| Crystal | Space group | Case | lab value | Functional | Remark | Result |
|---|---|---|---|---|---|---|
| Be$_5$Zn$_2$Hg$_3$Te$_{10}$ | I$\bar{4}$2d | - | - | DFT-r2SCAN | - | shallow-donor binding energy in the hydrogenic effective-mass approximation 49.5 meV; donor Bohr radius 11.5 angstrom; effective static dielectric constant seen by a point charge 12.3 |
| Zr$_2$SiN$_4$ | Fd$\bar{3}$m | - | - | DFT-r2SCAN | - | magnetization M 0.00 Bohr magnetons per atom |
| Sn$_2$GeO$_6$(101) surface | P4$_2$/mnm | - | - | DFT-r2SCAN | - | γ$_{surf}$ 1.41 J m-2 |
| γ-Ca2SiO4 | Pnma | - | formation enthalpy -539 kcal/mol, or -3.339 eV/atom (γ, single crystal, 298 K) | r²SCAN+rVV10 | - | enthalpy of formation -3.38 eV per atom |
| LuRhO3 | R3c | - | - | DFT-r2SCAN | - | formation energy ΔE$_{cp}$ relative to the most competing phases 65 meV atom⁻¹ |
| CuSr$_2$O$_2$I$_2$ | I4/mmm | - | - | r²SCAN+U+rVV10 | - | site magnetic moment (max.) 0.58 μB; magnetization 0.00 T; magnetic energy difference ΔE = E$_{other}$ − E$_{FM}$ (lowest-energy other order) -157 meV per magnetic atom |
| WTiHf$_3$C$_4$ | Cm | - | - | DFT-r2SCAN | - | density 11.85 g/cm3; formation energy ΔE$_{cp}$ relative to the most competing phases 161 meV atom⁻¹; cohesive energy 7.69 eV per atom; DOS at E$_F$ 0.36 per eV per atom |
| MnMoNbZr$_3$Ge$_3$ | P2$_1$2$_1$2$_1$ | - | - | DFT-r2SCAN | - | bulk modulus B$_0$ 146 GPa |
| Al$_2$GaCo | P4$_2$/mnm | - | - | r²SCAN+rVV10 | - | average volume per atom 14.9 Å3/atom |
| NbWB | Cmcm | (151) surface | - | DFT-r2SCAN | - | γ$_{surf}$ 3.49 J m-2 |
| Sb2(TeO6)(SO4)2 | R-3 | - | - | DFT-r2SCAN | - | enthalpy of formation -1.25 eV per atom |
| K2MgZn5O7 | Pmn21 | - | - | DFT-HSE06 | - | magnetization M 0.00 Bohr magnetons per atom |
| CsAs$_3$O$_6$ | P2$_1$ | - | - | DFT-HSE06 | - | calculated E$_{gap}$ 4.94 eV |
| pyrite-type palladium diarsenide(100) surface | - | - | - | RPBE | on (100), nearest to As | RPBE activation energy for O$_2$ dissociation from the gas phase 0.10 eV; E$_{ads}$(dissociated O$_2$, adjacent fragments, RPBE) -1.90 eV |
| ThCo$_2$La$_2$CaO$_8$ | P4/mmm | - | - | DFT-HSE06 | - | calculated E$_{gap}$ 2.94 eV |
| Ti5S8 | C2/m | - | - | DFT-r2SCAN | - | average volume per atom 18.1 Å3/atom |
| PbTi$_3$C$_2$(0001) surface | P6$_3$/mmc | - | - | DFT-r2SCAN | - | work function φ 4.64 eV |
| Fe$_4$ZrSi$_2$ | Pnnm | elements: metals | - | DFT-r2SCAN | - | ΔE for the lowest-energy site swap of two unlike atoms 1.75 eV |
| Sc$_7$O$_6$N$_3$ | P$\bar{3}$1m | - | - | DFT-r2SCAN | - | average volume per atom 12.2 Å3/atom |
| Ba8Ta16O31 | I4/mmm | - | - | DFT-r2SCAN | - | magnetization M 0.00 Bohr magnetons per atom |
| GaAg$_{14}$Li$_3$Br$_{18}$ | P31m | - | - | DD-RSH-CAM with spin-orbit coupling | - | calculated minimum direct energy gap less the fundamental gap with the dielectric-dependent range-separated hybrid DD-RSH-CAM 0.17 eV |
| (H3O)8NiSn3Cl24·32H2O | P-1 | - | - | DFT-HSE06 | - | calculated E$_{gap}$ 2.34 eV |
| Ti3C2O2 | R-3m | - | - | DFT-r2SCAN | - | average volume per atom 10.8 Å3/atom |
| HfLaN$_2$ | R$\bar{3}$m | - | - | DFT-r2SCAN | - | enthalpy of formation -1.79 eV per atom |
| ordered W$_{0.5}$Mo$_{0.5}$O$_3$ | P$\bar{4}$3m | - | - | DFT-HSE06 | - | magnetization M 0.00 Bohr magnetons per atom |
| AlLiC | Fddd | - | - | DFT-r2SCAN | - | electronic dielectric permittivity ε$_{el}$ (r2SCAN meta-GGA) 6.73 |
| Ba$_{15}$V$_{32}$Sb$_2$O$_{128}$Se$_{15}$ | P1 | - | - | DFT-r2SCAN | - | density 4.37 g/cm3; formation energy ΔE$_{cp}$ relative to the most competing phases 13 meV atom⁻¹; cohesive energy 5.35 eV per atom |
| Mo2Tc2C3 | P-6m2 | - | - | DFT-r2SCAN | - | G-modulus 235 GPa; modulus of elasticity 579 GPa |
| Pd$_7$AgO$_{12}$(001) surface | P2/m | slab: large | - | RPBE | - | RPBE-calculated adsorption energy E$_{ads}$ for OH 1.32 eV; RPBE-calculated adsorption energy E$_{ads}$ for OOH 4.22 eV; DFT-RPBE adsorption energy of OH relative to that of OOH -2.9 eV |
| Rh$_3$Ru$_7$La$_{10}$BaSi$_8$O | Amm2 | - | - | DFT-r2SCAN | the magnetic order is undecided | magnetization M 0.03 Bohr magnetons per atom |
| Pt$_2$CrMg | P4/mmm | - | - | DFT-r2SCAN | - | G-modulus 71 GPa; modulus of elasticity 185 GPa |
| Al$_2$Ni$_3$Li$_2$ | I4/mmm | - | - | DFT-r2SCAN | - | magnetization M 0.00 Bohr magnetons per atom |